DFT results

1. Pb6SeSTe4 (No. 12): HSE06 average distance d_avg from Se to the 6 nearest atoms 3.103 Å, average distance d_avg from S to the 6 nearest atoms 3.042 Å
2. K2ThSnSe2S2 (No. 10): r2SCAN average distance d_avg from Se to the 6 nearest atoms 3.112 Å, average distance d_avg from S to the 6 nearest atoms 3.123 Å
3. Sr4PbTe4Se (No. 8): r2SCAN average distance d_avg from Se to the 6 nearest atoms 3.222 Å, average distance d_avg from Te to the 6 nearest atoms 3.320 Å
4. Ca2Sn4Se5S (No. 65): PBEsol average distance d_avg from Se to the 6 nearest atoms 2.961 Å